DFT results

Calculations on trigonal Al2 Ga1 N1 P2 (space group #156) (+1% equibiaxial strain in (0001)) with r²SCANh yield a theoretical energy gap of 1.06 eV.
With HSE06 hybrid DFT, we obtain for tetragonal Al1 Nb2 Zr1 (space group #123) a formation enthalpy of -0.12 eV atom⁻¹.
Calculations on rhombohedral ordered In₀.₅Ga₀.₅Se (space group #160) with r²SCAN+D3(BJ) yield a lattice constant a of 3.883 Å, a c-axis lattice parameter of 49.52 Å, a crystal density of 5.277 g/cc and an average nearest-neighbour interatomic distance of 2.539 Å.
With HSE12s, we obtain for monoclinic Ni1 V1 (space group #11) (-1.6% strain applied along the [010] axis) a theoretical energy gap of 0.00 eV.
Calculations on L12 AgCu₃ (space group #221) with DFT (PBEsol) (remark: without LO-TO splitting) yield a highest optical phonon frequency at Γ of 232 cm⁻¹.
Calculations on monoclinic N3 Nb1 Ti1 W1 (space group #8) with HSE06 hybrid DFT yield a N(E) within ~0.2 eV of EF of 0.030 states/eV per atom.
With r2SCAN meta-GGA, we obtain for orthorhombic Ag1 Ba1 Pd1 Sr1 (space group #38) (-2% equibiaxial strain in (001)) a lattice constant a of 4.677 Å, a b-axis length of 4.351 Å, a c-axis lattice parameter of 12.06 Å, a crystal density of 5.942 g/cc, an average nearest-neighbour interatomic distance of 3.076 Å and a shortest Sr nearest-neighbour distance of 3.244 Å.
With AM05, we obtain for BeO (space group P42/mnm) (+4.5% biaxial strain in the (110) plane) (remark: without LO-TO splitting) a highest optical phonon frequency at Γ of 908 cm⁻¹. Experimentally, unstrained BeO (bromellite, P63mc) has a highest zone-centre phonon of 1097 cm⁻¹ (Raman).
Calculations on orthorhombic Be1 Cd2 Hg1 Se4 (space group #25) with PBEsol+U yield an effective mass of electrons of 0.06 m0.
With r²SCAN+D3(BJ)-ATM+SOC, we obtain for hexagonal Al1 N2 Nb4 Zn1 (space group #187) a formation enthalpy of -0.73 eV atom⁻¹.
With SCAN, we obtain for triclinic Hf2 S3 Se3 Ti1 (space group #1) a theoretical Eg (direct) of 1.033 eV.
With HSE06 hybrid DFT, we obtain for Lu2MoO6 (space group I-42m) a lattice constant a of 4.020 Å, a c-axis lattice parameter of 15.13 Å, a crystal density of 7.360 g/cc and an average nearest-neighbour interatomic distance of 1.967 Å.
Calculations on tetragonal Ga2 Mg1 N4 Sn1 (space group #121) with HSE12s yield a lowest q = 0 optical phonon frequency ν_opt (minus sign if imaginary) of 186.8 cm⁻¹.
Calculations on tetragonal K1 O4 Rb2 Tc1 (space group #82) with r2SCAN meta-GGA (remark: without LO-TO splitting) yield a highest optical phonon frequency at Γ of 802 cm⁻¹.
Calculations on AgZn2AlTe4 (space group I-42m) with PET-OMat-S (machine-learned potential) yield a bulk elastic modulus of 42 GPa.
Calculations on Hf2Ru6B (space group Fm-3m) with r2SCAN meta-GGA yield a V/N of 14.2 Å^3/atom.
Calculations on Rb5HBr3F (space group Cm) with HSE06 hybrid DFT yield a transverse elastic wave velocity in the polycrystal of 1.389 km/s and a Debye temperature from elastic constants of 139.7 K.
Calculations on orthorhombic Cd2 Mg2 S1 Se3 (space group #25) with HSE06 hybrid DFT yield a theoretical energy gap of 1.34 eV.
Calculations on cubic Ir2 La1 (space group #227) with HSE06 hybrid DFT yield a formation enthalpy of -0.79 eV atom⁻¹.
With DFT (PBEsol), we obtain for orthorhombic ordered K₀.₅Rb₀.₅F₂ (space group #65) (remark: doubtful: the average over energy may be far from the value at the Fermi level itself, and can even change the other way) a N(E) within ~0.4 eV of EF of 0.880 states/eV per atom.
With RS-DDH, we obtain for triclinic Al2 Se1 Te3 Zn1 (space group #1) (-2.25% strain applied along the [001] axis) a theoretical Eg (direct) of 2.543 eV.
Calculations on tetragonal Co4 Ga6 Ni1 Pt1 (space group #139) with r2SCAN meta-GGA yield a V/N of 12.2 Å^3/atom.
With SevenNet-l3i5 (machine-learned potential), we obtain for rhombohedral Co2 Ge2 Ni1 (space group #160) a V/N of 12.1 Å^3/atom.
With DFT-LDA, we obtain for KAgF6 (space group R-3m) a static relative permittivity of 5.4.